Simulation summary

[PBEsol on HSE06 geometries] 4H-SiC (P63mc), Fe on Si's site, 4H polytype, charge -1, spin 5/2, on the hexagonal site of Si, about C3v symmetry, nucleus: C with 3 Si at 1.84 to 1.85 Å and 1 Fe at 2.01 Å, 2.01 Å from the atom with the most spin, mean of 3 alike: isotropic HFCC for ¹³C = 1.44 MHz, axial component b of the carbon-13 hyperfine tensor (A∥ = a + 2b) = 2.84 MHz, spin density integrated over the atom's Voronoi cell = 0.182 electrons
[HSE06] C (Fd-3m), Cl on C's site, charge 0, spin 3/2, about C2v symmetry, nucleus: C with 4 C at 1.52 to 1.55 Å, 4.58 Å from the atom with the most spin, mean of 2 alike (remark: the ground state is unsure): isotropic HFCC for ¹³C = 10.8 MHz, axial component b of the carbon-13 hyperfine tensor (A∥ = a + 2b) = 0.91 MHz, spin density integrated over the atom's Voronoi cell = 0.025 electrons, s-orbital spin population in the atom's PAW sphere = 0.004 electrons, spin-up minus spin-down p occupation in the atom's PAW sphere = 0.011 electrons
[PBEsol on HSE06 geometries] Si-I, Co at an interstitial site neighboring a substitutional C dopant (Co(i)–C(Si)), charge 0, spin 1/2, about C2v symmetry, nucleus: C with 4 Si at 1.97 to 1.99 Å, part of the defect, 3.12 Å from the atom with the most spin: isotropic HFCC for ¹³C = -19.8 MHz, axial component b of the carbon-13 hyperfine tensor (A∥ = a + 2b) = 0.07 MHz, spin density integrated over the atom's Voronoi cell = -0.009 electrons